LDA run on ScZrIn6 (P4/mmm) finished: mean atomic volume = 21 Å³ per atom
GFN1-xTB (tight binding) run on rhombohedral germanium carbide (R3m, no. 160) finished: mean atomic volume = 12 Å³ per atom
rVV10 run on orthorhombic ordered Sn3Te0.5Se1.5 (Amm2, no. 38) finished: mean atomic volume = 31 Å³ per atom
r²SCAN run on cubic IrRh7 (Fm-3m, no. 225) finished: mean atomic volume = 14 Å³ per atom